Calculated properties

| compound | symmetry | method | C44 [GPa] | isotropic Poisson ratio (VRH) | speed of sound (longitudinal, polycrystalline) [km s⁻¹] | transverse elastic wave velocity in the polycrystal [km s⁻¹] | elastic-constant Debye temperature TD [K] |
|---|---|---|---|---|---|---|---|
| Cd3PbSe4 | I-42m | MACE-MPA-0 (machine-learned potential) | 5.47 | 0.422 | 2.772 | 1.018 | 107.4 |